| Formula | Symmetry | System | Functional | Remark | Result |
|---|---|---|---|---|---|
| tetragonal ordered W0.5Mo0.5Si2 | P4/mmm | - | DFT (r2SCAN) | - | DOS near E_F (about ±0.4 eV) 0.099 states/eV per atom; ω_max(Γ) of the simulation cell 445.5 cm-1 |
| monoclinic O7 Sb2 Zn2 | C2/c | - | DFT (r2SCAN) | - | theoretical density 5.178 g/cc; mean NN distance 1.922 Å; a-axis length 6.229 Å; lattice parameter b 9.512 Å; lattice parameter c 10.55 Å; conventional unit-cell parameter β 94.12 ° |
| trigonal ordered Sc0.5In0.25Al0.25N | P3m1 | at 4 GPa | DSH | doubtful: the cell's symmetry or starting geometry may have kept it from a lower structure | calculated smallest direct gap 3.153 eV |
| TaW4 | R-3m | - | DFT (PBEsol) | - | lowest Γ-point phonon frequency excluding acoustic modes (imaginary reported as negative) 165.5 cm-1 |